{"compound": "amorphous SiO2 with 4.1 Si-CH3 per nm²", "system": "band of the symmetric Si-C stretch of CH3 bonded to Si (mixed with the rock of CH3 bonded to Si; motion of the slab's own bonds; one mode per cell), computational cell 1.5 nm² in area", "method": "r2SCAN+rVV10", "remark": "one small patch, and a learned potential made the glass", "mean length of the bonds involved in the stretch [Å]": 1.845, "longitudinal interatomic force constant (Cartesian IFC) of the bond [eV/Å²]": 16.2}
{"compound": "hydroxylated alpha-Al₂O₃ (0001) carrying 15.3 × 10¹⁴ bridging OH/cm²", "system": "band of the O-H stretch of hydrogen-bonded OH bonded to two Al (the higher in wavenumber of 2 such; one mode per cell) at the reacting site after the step O-H* + SiMe3(NMe2) → O-SiMe3* + HNMe2, computational cell 1.4 nm² in area", "method": "GGA-PBEsol", "remark": "the product may have lower forms", "mean length of the bonds involved in the stretch [Å]": 0.977}
{"compound": "Si(100)-(2×1), with one H on each dimer atom", "system": "band of the Mo-Cl stretch of Cl bonded to Mo (mixed with the motion of the slab's own bonds; one mode per cell) at the reacting site after the step Si-H* + MoCl5 → Si-MoCl4* + HCl, 1.2 nm² cell", "method": "GGA-PBEsol", "remark": "the product may have lower forms", "mean length of the bonds involved in the stretch [Å]": 2.285}
{"compound": "β-Si₃N₄(0001) with NH₂ and NH coverages of 6.0 and 6.0 nm⁻²", "system": "band of the antisymmetric Si-N stretch of NH bonded to two Si (one mode per cell) at the reacting site after the step N-H* + SiMe2(NMe2)2 → N-SiMe2(NMe2)* + HNMe2, computational cell 1.5 nm² in area", "method": "GGA-PBEsol", "remark": "the product may have lower forms", "mean length of the bonds involved in the stretch [Å]": 1.727}
{"compound": "GaAs(110) with 1 ML OH atop surface Ga and 1 ML H atop surface As (one per site)", "system": "band of the O-H stretch of OH bonded to Ga (6 modes per cell), computational cell 1.4 nm² in area", "method": "rev-vdW-DF2", "mean length of the bonds involved in the stretch [Å]": 0.974}
{"compound": "bare Ru(0001)", "system": "band of the Mo-Cl stretch of Cl bonded to Mo (one mode per cell) at the reacting site after the step MoO2Cl2 → MoOCl2* + O*, 1.0 nm² cell", "method": "r2SCAN+rVV10", "remark": "the product may have lower forms", "mean length of the bonds involved in the stretch [Å]": 2.278, "longitudinal interatomic force constant (Cartesian IFC) of the bond [eV/Å²]": 13.0, "assigned motion's contribution to the vibrational band [%]": 73}
{"compound": "hydroxylated MgO(111), with 13.1 bridging OH per nm²", "system": "band of the O-H stretch of OH bonded to three Mg (6 modes per cell) at the reacting site before the step O-H* + HfCl4 → O-HfCl3* + HCl, computational cell 0.9 nm² in area", "method": "rev-vdW-DF2", "mean length of the bonds involved in the stretch [Å]": 0.964}
{"compound": "Ge(100)-(2×1), with one H on each dimer atom", "system": "band of the Ge-H stretch of GeH bonded to three Ge (one mode per cell) at the reacting site before the step Ge-H* + HfCl4 → Ge-Cl* + HfHCl3, 1.3 nm² cell", "method": "rev-vdW-DF2", "mean length of the bonds involved in the stretch [Å]": 1.557}
{"compound": "hydroxylated m-HfO₂(1̄11) (2.3 terminal OH and 2.3 μ-OH per nm²)", "system": "band of the Hf-O stretch of OH bonded to Hf (mixed with the torsion of OH bonded to Hf; one mode per cell) at the reacting site before the step O-H* + SiMe3(NMe2) → O-SiMe3* + HNMe2, computational cell 1.3 nm² in area", "method": "rev-vdW-DF2", "mean length of the bonds involved in the stretch [Å]": 2.050}
{"compound": "clean AlN(10-10)", "system": "band of the N-H stretch of weakly hydrogen-bonded NH2 bonded to Al and N (one mode per cell) at the reacting site after the step N2H4(g) → N2H3* + H* (at two bonded surface atoms (bare Al and bare N)), 1.2 nm² cell", "method": "r2SCAN+rVV10", "remark": "the product may have lower forms", "mean length of the bonds involved in the stretch [Å]": 1.033, "longitudinal interatomic force constant (Cartesian IFC) of the bond [eV/Å²]": 34.8, "H-bond contact distance between H and N [Å]": 2.27}
{"compound": "OH-terminated amorphous InGaZnO₄ (6.9 OH nm⁻²)", "system": "band of the O-H stretch of OH bonded to two Zn (the higher in wavenumber of 2 such; one mode per cell), computational cell 1.2 nm² in area", "method": "r2SCAN+rVV10", "remark": "one small patch, and a learned potential made the glass", "mean length of the bonds involved in the stretch [Å]": 0.961, "longitudinal interatomic force constant (Cartesian IFC) of the bond [eV/Å²]": 50.0}